First-principles data

SiO₂(001) [P4₃2₁2] with a Cr₃C₂(001) overlayer | r2SCAN+rVV10 | minimum interfacial distance 1.95 Å
Cu on top of CdZnTe₂(001) | r²SCAN | interface energy 1.10 J/m^2